Computed values

Formula  Space group  Functional  Intraband plasma frequency [eV]  rms electron group velocity at EF [×10⁵ m/s]  ρλ [×10⁻¹⁶ Ω m²]  Lowest plasma frequency ωp [eV]  Maximum plasma frequency [eV]  Resistivity–mean free path product along the best axis [×10⁻¹⁶ Ω m²]
tetragonal Y8Ge5S  I-4  r2SCAN  1.53  2.02  44.6  1.51  1.58  42.7
orthorhombic Mn-Ru-Ga compound Mn5Ru6Ga  Cmmm  r2SCAN  4.17  4.14  12.7  4.02  4.27  12.0
tetragonal strontium rhodium copper antimonide SrRhCuSb2  P4/nmm  r2SCAN  4.33  6.03  17.4  2.73  4.94  13.7
tetragonal Sr-Ir-Ag-Ga compound Sr2Ir3AgGa4  P-4m2  r2SCAN  3.86  5.05  17.2  3.01  4.22  14.2
rhombohedral Mg-Rh-Cu compound Mg2RhCu2  R-3m  r2SCAN  5.83  7.15  10.5  5.81  5.84  9.89
Ca3Ni7Al2  R-3m  r2SCAN  2.96  2.71  16.4  2.48  3.73  11.6
Ba2AgZnSn2  P-6m2  r2SCAN  2.88  5.50  36.8  0.34  3.52  24.8
trigonal Hf-Pt-Zn compound HfPt3Zn2  P-3m1  r2SCAN  4.84  5.87  13.3  3.60  5.35  11.3
tetragonal calcium magnesium zinc germanide Ca2MgZn3Ge4  P-4m2  r2SCAN  4.99  9.81  22.0  1.39  6.03  15.4
orthorhombic Sc-Nb-Ru compound Sc2NbRu3  Cmmm  r2SCAN  5.25  7.87  14.4  4.66  5.77  11.6
orthorhombic scandium rhodium sulfide Sc7Rh2S2  Imm2  r2SCAN  1.51  1.65  39.7  1.06  2.10  21.7
hexagonal magnesium iridium tin silicide Mg4Ir2SnSi  P-6m2  r2SCAN  4.99  7.71  17.2  1.64  6.00  12.4
orthorhombic Ba-Mg-Al compound BaMg5Al2  Immm  r2SCAN  4.20  6.63  19.6  4.04  4.29  18.8
Ba2CdGa7  P-4m2  r2SCAN  3.92  7.26  24.7  2.67  4.41  20.1
tetragonal barium nickel copper nitride Ba2NiCuN  P4/mmm  r2SCAN  3.37  4.72  21.7  2.97  4.04  14.1
orthorhombic Mn-Co-Pt compound Mn4Co3Pt  Pmmm  r2SCAN  4.42  3.50  10.2  4.28  4.57  9.62
rhombohedral Sr-Zr-Bi compound SrZrBi2  R-3m  r2SCAN+rVV10  2.35  5.72  52.6  1.91  2.54  45.3
orthorhombic Sr-Ni-Sn compound SrNiSn3  Pmn2_1  r2SCAN  2.97  4.87  29.5  2.55  3.42  22.8
tetragonal Sc-Ru compound Sc3Ru2  I4/mmm  r2SCAN  4.44  5.32  14.1  4.13  4.99  11.9
Fe3Al4  I4/mmm  r2SCAN  3.53  4.07  17.0  3.33  3.63  15.7
orthorhombic Nb3BAs  Cmcm  r2SCAN  3.75  4.18  15.6  3.50  4.16  14.0
tetragonal zirconium phosphide Zr3P  P4_2/n  r2SCAN  1.54  1.56  35.2  1.45  1.70  30.8
LaInGe2  P42mc  r2SCAN  2.73  5.48  40.6  1.47  3.18  30.9
orthorhombic barium lanthanum sulfide Ba3LaS4  Cmmm  r2SCAN+rVV10  3.06  6.32  33.3  2.90  3.15  31.1